Simulation summary

1. HfZn2Sn [P4/mmm]: DFT (r2SCAN) intrinsic resistivity at 300 K 12 micro-ohm cm
2. Ta-Rh-Ir compound Ta6RhIr [#200]: DFT (r2SCAN) intrinsic resistivity at 300 K 20 micro-ohm cm
3. L21 GaCu2Sc: DFT (r2SCAN) intrinsic resistivity at 300 K 17 micro-ohm cm
4. yttrium palladium aluminum germanide YPdAl4Ge2 [#166]: DFT (r2SCAN) intrinsic resistivity at 300 K 19 micro-ohm cm
5. barium iridium phosphide BaIr2P2 [#139]: PBEsol+SOC intrinsic resistivity at 300 K 41 micro-ohm cm
6. Mg4In2N [I41/amd]: DFT (r2SCAN) intrinsic resistivity at 300 K 12 micro-ohm cm
7. W-Co compound WCo3 [#187]: DFT (PBEsol) intrinsic resistivity at 300 K 31 micro-ohm cm
8. scandium platinum silicide ScPt5Si [#123]: PBEsol+SOC intrinsic resistivity at 300 K 14 micro-ohm cm
9. manganese cobalt germanide MnCo4Ge6 [#121]: DFT (PBEsol) intrinsic resistivity at 300 K 54 micro-ohm cm
10. yttrium copper telluride Y2Cu2Te [#187]: PBEsol+SOC intrinsic resistivity at 300 K 43 micro-ohm cm
11. La-Rh compound LaRh [#63]: DFT (r2SCAN) intrinsic resistivity at 300 K 29 micro-ohm cm
12. Ta4CoP [P4/mcc]: PBEsol+SOC intrinsic resistivity at 300 K 150 micro-ohm cm
13. LuPtIn [P-62m]: PBEsol+SOC intrinsic resistivity at 300 K 44 micro-ohm cm
14. TaN [P-62m]: DFT (r2SCAN) intrinsic resistivity at 300 K 12 micro-ohm cm; vs measured: resistivity 128 μΩ cm (ε)
15. C14 Ir2Mg: DFT (r2SCAN) intrinsic resistivity at 300 K 37 micro-ohm cm
16. MgNb3Ru4 [I4/mmm]: DFT (r2SCAN) intrinsic resistivity at 300 K 49 micro-ohm cm
17. Ir-Zn-Al compound Ir2ZnAl [#123]: DFT (r2SCAN) intrinsic resistivity at 300 K 3 micro-ohm cm
18. iron germanide Fe3Ge [#221]: DFT (PBEsol) intrinsic resistivity at 300 K 24 micro-ohm cm
19. Heusler GaMnRu2: DFT (PBEsol) intrinsic resistivity at 300 K 32 micro-ohm cm
20. Co-Ir compound Co7Ir [#225]: DFT (PBEsol) intrinsic resistivity at 300 K 14 micro-ohm cm
21. platinum telluride Pt2Te3 [#166]: PBEsol+SOC intrinsic resistivity at 300 K 22 micro-ohm cm
22. Hf-Zn compound Hf2Zn [#139]: PBEsol+SOC intrinsic resistivity at 300 K 33 micro-ohm cm
23. Sc2CoAl4Ge2 [I4/mmm]: DFT (r2SCAN) intrinsic resistivity at 300 K 23 micro-ohm cm
24. Fe-Co-Al compound Fe2CoAl [#71]: DFT (PBEsol) intrinsic resistivity at 300 K 11 micro-ohm cm
25. ScPd5As [P4/mmm]: DFT (r2SCAN) intrinsic resistivity at 300 K 17 micro-ohm cm
26. magnesium iridium arsenide Mg4Ir7As6 [#229]: DFT (r2SCAN) intrinsic resistivity at 300 K 100 micro-ohm cm
27. scandium zirconium nitride Sc2Zr2N3 [#12]: DFT (r2SCAN) intrinsic resistivity at 300 K 39 micro-ohm cm
28. BaPtSi [P213]: DFT (r2SCAN) intrinsic resistivity at 300 K 30 micro-ohm cm
29. Cr-Mn-Ir compound CrMnIr2 [#123]: DFT (PBEsol) intrinsic resistivity at 300 K 14 micro-ohm cm
30. C15 Ir2Y: DFT (r2SCAN) intrinsic resistivity at 300 K 73 micro-ohm cm
31. Yb-Cd-Pb compound YbCdPb [#189]: DFT (r2SCAN) intrinsic resistivity at 300 K 74 micro-ohm cm
32. Y-Rh-Ir-Al compound Y2RhIrAl [#44]: PBEsol+SOC intrinsic resistivity at 300 K 48 micro-ohm cm